When HfZr2WC4 (hafnium zirconium tungsten carbide) (Cm) (ε_[001] = +1%, uniaxial) is calculated with PBE, the density of states N(E) averaged over approximately EF ± 0.2 eV is 0.294 states/eV per atom.
When MgZnF4 (magnesium zinc fluoride) (Cmmm) (ε_[010] = +0.8%, uniaxial) is calculated with PET-MAD-S 1.6 (machine-learned potential), the strain energy per atom is 0.392 meV per atom and the uniaxial normal stress (compression negative) is 1.403 GPa.